*MoO(C6H6) → *Mo(C6H6) + *O over Mo(110) was studied in optB88-vdW//rev-vdW-DF2 (remark: the same calculation in rev-vdW-DF2 missed its lab check; the saddle has no imaginary mode on a rigid slab; the barrier may be too low, as DFT didn't follow the whole path), where its activation energy from the adsorbed reactant equals 0.83 eV.
Within optB88-vdW//rev-vdW-DF2, *CH3C(C)CHC(CH3)CH2O → *CH3C(C)CHC(CH3)CHO + *H over Ru(10-11) (remark: the same calculation in rev-vdW-DF2 missed its lab check) is found to have an activation energy from the adsorbed reactant of 0.66 eV.